According to r2SCAN, a Ga atom (bonded to 4 O; 3.72 Å from the defect) at interstitial H (charge -1; as a hydroxyl; nearest metals Ga at 2.6 Å, Zn at 2.6 Å, Zn at 2.7 Å, In at 3.0 Å and Ga at 3.2 Å) in amorphous InGaZnO4 (remark: not checked against measurements; a learned potential made the glass; it may ionize in a larger cell; metals trap two of the electrons, and in HSE06 such forms are almost never as stable as charge +1; includes a lasting rearrangement of the glass; without the cell's charged background, about 0.2 eV higher per unit of positive charge; with the core hole its sign may differ) has a Ga 1s BE shift (initial state only) vs. mean Ga BE of the defect-free film of -0.07 eV and a Ga 1s binding energy shift in the initial-state approximation, relative to the same atom without the defect of 0.00 eV.